Calculated properties

1. Ag3Al in Pmm2, at the lattice parameters of Ag3In: WC (remark: doubtful: the cells may differ in a second way, such as a distortion that only some of them made, so their differences needn't come from the stated change) ⟨v_F⟩ 9.303 10⁵ m/s
2. VRh2Pt in P4/mmm: PBEsol+SOC ⟨v_F⟩ 2.883 10⁵ m/s
3. InGaTe2 in P4/mmm, P = 6 GPa: r2SCAN+rVV10 (remark: doubtful) ⟨v_F⟩ 8.432 10⁵ m/s
4. Y2NiMg in P4/mmm, at the lattice parameters of Y2NiZn: LDA (remark: doubtful) ⟨v_F⟩ 3.718 10⁵ m/s
5. Ta2WTi in Fm-3m: LDA+SOC (remark: doubtful) ⟨v_F⟩ 4.682 10⁵ m/s
6. CdCuZn2 in P4/mmm, at the lattice parameters of AgCuZn2: AM05 (remark: doubtful) ⟨v_F⟩ 14.34 10⁵ m/s
7. LaTi3 in Cmmm: BEEF-vdW (remark: doubtful) ⟨v_F⟩ 2.141 10⁵ m/s
8. Sr2RhGa in R3m: PBEsol (remark: doubtful) ⟨v_F⟩ 3.804 10⁵ m/s
9. Ti3Au in I4/mmm, on the lattice of Ti3Cu: HISS (remark: doubtful) ⟨v_F⟩ 2.665 10⁵ m/s
10. Zr2NbAu in P4/mmm: PBEsol (remark: doubtful) ⟨v_F⟩ 3.689 10⁵ m/s
11. AgGe in Cmcm: OFR2 (remark: doubtful) ⟨v_F⟩ 8.956 10⁵ m/s
12. Ca3Sn in Pm-3m: WC (remark: doubtful) ⟨v_F⟩ 1.790 10⁵ m/s
13. Pd3Au in Cmmm: r²SCAN (remark: doubtful) ⟨v_F⟩ 2.833 10⁵ m/s
14. LaZrPd2 in P4/mmm: r²SCAN (remark: doubtful) ⟨v_F⟩ 3.886 10⁵ m/s
15. IrC in P63/mmc, on the lattice of IrB: HSE06 (remark: doubtful) ⟨v_F⟩ 3.977 10⁵ m/s
16. Hf2ZnN in R-3m, +2.4% biaxial strain in (0001), no Poisson relaxation: PBEsol (remark: doubtful) ⟨v_F⟩ 4.445 10⁵ m/s
17. Ru2SiP in P4/mmm: r²SCAN (remark: doubtful) ⟨v_F⟩ 4.914 10⁵ m/s
18. ZnPtPd2 in P4/mmm: HSE03 (remark: doubtful) ⟨v_F⟩ 4.416 10⁵ m/s
19. Ta2AgAl in I4/mmm: HSE06 (remark: doubtful) ⟨v_F⟩ 5.698 10⁵ m/s
20. CrB-type ZrSi, +1% equibiaxial strain in (010): LAK (remark: doubtful) ⟨v_F⟩ 4.698 10⁵ m/s
21. Hf3Ag in P4/mmm: PBEsol (remark: doubtful) ⟨v_F⟩ 2.633 10⁵ m/s
22. PtAg3 in Pm-3m: rMS-RPBEl ⟨v_F⟩ 8.225 10⁵ m/s
23. Cu3Au-type Ni3Mn: LAK (remark: doubtful) ⟨v_F⟩ 4.496 10⁵ m/s
24. LaBr2 in R3m: LDA ⟨v_F⟩ 1.081 10⁵ m/s
25. InAl2 in R-3m: r²SCAN (remark: doubtful) ⟨v_F⟩ 11.10 10⁵ m/s
26. orthorhombic CuTe, +4.5% biaxial strain in (001), no Poisson relaxation: HSE06+D3(BJ) ⟨v_F⟩ 7.049 10⁵ m/s, elastic strain energy 31.75 meV per atom, mean in-plane stress (negative in compression) 4.918 GPa
27. Sr2MgAl in P4mm: r2SCAN-L ⟨v_F⟩ 4.052 10⁵ m/s
28. Rh3Zn in P4/mmm: LDA (VWN) (remark: doubtful) ⟨v_F⟩ 3.060 10⁵ m/s
29. AgInSe2 in P3m1: PBEsol (remark: doubtful) ⟨v_F⟩ 2.541 10⁵ m/s
30. In2PtAg in P4/mmm: LDA (VWN) (remark: doubtful) ⟨v_F⟩ 9.183 10⁵ m/s
31. AgAu in P4/nmm, at the lattice parameters of AgIn: WC (remark: doubtful) ⟨v_F⟩ 10.68 10⁵ m/s
32. Zr2RuZn in P4/mmm: r²SCAN (remark: doubtful) ⟨v_F⟩ 3.628 10⁵ m/s